ZrTi2Cu [P4/mmm] was studied in r2SCAN, where its phonon-limited basal-plane resistivity at room temperature equals 57.14 micro-ohm cm, its phonon-limited electrical resistivity ρ_c at room temperature equals 136.7 micro-ohm cm, its λ_e-ph equals 0.474 and its electron mean free path at room temperature equals 2.726 nm.

Within PET-MAD-S 1.6 (machine-learned potential), BaTa2F6 [P-31m] (remark: doubtful: it relaxed to a cell whose proportions differ from the given one's by over 8%) is found to have a cell volume per atom of 14.5 Å^3/atom.